Crystal  Space group  Method  Result  experiment
alpha-CoNaO2  -  r2SCAN+U  crystallographic density Dx 5.08 g cm⁻³; decomposition energy (negative if stable) -68 meV atom⁻¹  -
NbSiTe  P4/nmm  r2SCAN+rVV10  crystallographic density Dx 6.55 g cm⁻³; decomposition energy (negative if stable) 28 meV atom⁻¹; E_coh 5.26 eV atom⁻¹; DOS at the Fermi level 0.43 per eV per atom  -
Th2NdAs4  I-42d  r2SCAN  crystallographic density Dx 8.55 g cm⁻³; decomposition energy (negative if stable) 67 meV atom⁻¹; DOS at the Fermi level 0.42 per eV per atom  -
YZn2Ga  Cmcm  r2SCAN  crystallographic density Dx 6.36 g cm⁻³; decomposition energy (negative if stable) 31 meV atom⁻¹; E_coh 2.99 eV atom⁻¹; DOS at the Fermi level 0.42 per eV per atom  -
LiZnInAsP  Pmm2  r2SCAN  crystallographic density Dx 4.73 g cm⁻³; E_coh 2.83 eV atom⁻¹  -
Sb4O5Cl2  P21/c  r2SCAN+rVV10  crystallographic density Dx 4.98 g cm⁻³; decomposition energy (negative if stable) -5 meV atom⁻¹; E_coh 3.95 eV atom⁻¹  density 5.01 g/cm³
LiScSi  Pnma  r2SCAN  crystallographic density Dx 2.62 g cm⁻³; decomposition energy (negative if stable) 11 meV atom⁻¹; E_coh 4.02 eV atom⁻¹; DOS at the Fermi level 0.15 per eV per atom  -
Na5Te  Pmmn  r2SCAN  crystallographic density Dx 2.02 g cm⁻³; E_coh 1.70 eV atom⁻¹; DOS at the Fermi level 0.324 per eV per atom  -
WO3  Pnma  r2SCAN+rVV10  crystallographic density Dx 7.86 g cm⁻³; decomposition energy (negative if stable) 72 meV atom⁻¹; E_coh 6.50 eV atom⁻¹  WO3 (P21/c): density 7.16 g/cm³ (specific gravity), cohesive energy 2439.8 kJ/mol (atomisation enthalpy at 298 K)
MnNiZn  Cmcm  r2SCAN  crystallographic density Dx 7.95 g cm⁻³; decomposition energy (negative if stable) 14 meV atom⁻¹; E_coh 3.34 eV atom⁻¹; DOS at the Fermi level 0.32 per eV per atom  -
Cd5Te4S  R3m  r2SCAN+rVV10  crystallographic density Dx 5.62 g cm⁻³; decomposition energy (negative if stable) 32 meV atom⁻¹; E_coh 2.50 eV atom⁻¹  -
Pa3Ge  Pm-3m  PBEsol  crystallographic density Dx 14.73 g cm⁻³; DOS at the Fermi level 2.24 per eV per atom  -
KNaLiAs  P21/m  r2SCAN  crystallographic density Dx 2.33 g cm⁻³; decomposition energy (negative if stable) 26 meV atom⁻¹; E_coh 2.19 eV atom⁻¹  -
Bi2MgCs4  P21/c  r2SCAN  crystallographic density Dx 4.29 g cm⁻³; decomposition energy (negative if stable) 47 meV atom⁻¹; E_coh 1.79 eV atom⁻¹  -
Ca4RhH12  Im-3m  r2SCAN  crystallographic density Dx 2.61 g cm⁻³; decomposition energy (negative if stable) 168 meV atom⁻¹; E_coh 2.88 eV atom⁻¹; DOS at the Fermi level 0.09 per eV per atom  -
Ru3HfScDy  P4mm  PBEsol  crystallographic density Dx 11.23 g cm⁻³; DOS at the Fermi level 0.52 per eV per atom  -
wurtzite InAs  P63mc  r2SCAN+rVV10  crystallographic density Dx 5.60 g cm⁻³; decomposition energy (negative if stable) 7 meV atom⁻¹; E_coh 3.21 eV atom⁻¹  InAs (F-43m): density 5.68 g/cm³ (300 K), cohesive energy 3.129 eV per atom
MgB2C  Cmmm  r2SCAN  crystallographic density Dx 2.56 g cm⁻³; decomposition energy (negative if stable) 175 meV atom⁻¹; E_coh 5.45 eV atom⁻¹; DOS at the Fermi level 0.16 per eV per atom  -
GeTe2  P-3m1  PBEsol  crystallographic density Dx 6.79 g cm⁻³; decomposition energy (negative if stable) 64 meV atom⁻¹; DOS at the Fermi level 0.56 per eV per atom  -
GaInCs2Te4  I-42m  r2SCAN+rVV10  crystallographic density Dx 5.29 g cm⁻³; decomposition energy (negative if stable) 19 meV atom⁻¹; E_coh 3.05 eV atom⁻¹  -
Al3Ir2  P-4c2  r2SCAN  crystallographic density Dx 10.21 g cm⁻³; decomposition energy (negative if stable) 188 meV atom⁻¹; E_coh 5.76 eV atom⁻¹; DOS at the Fermi level 0.25 per eV per atom  -
LiTe3  Im-3m  r2SCAN+rVV10  crystallographic density Dx 5.71 g cm⁻³; decomposition energy (negative if stable) 7 meV atom⁻¹; E_coh 2.72 eV atom⁻¹; DOS at the Fermi level 0.32 per eV per atom  LiTe3 (trigonal, P-3c1): density 5.53 g/cm³ (X-ray density)
Be4HgTeSe3  P3m1  r2SCAN  crystallographic density Dx 5.58 g cm⁻³; decomposition energy (negative if stable) 67 meV atom⁻¹; E_coh 3.50 eV atom⁻¹; DOS at the Fermi level 0.07 per eV per atom  -
Ca2MgMoH6  Fm-3m  r2SCAN  crystallographic density Dx 3.25 g cm⁻³; decomposition energy (negative if stable) 103 meV atom⁻¹; E_coh 2.93 eV atom⁻¹  -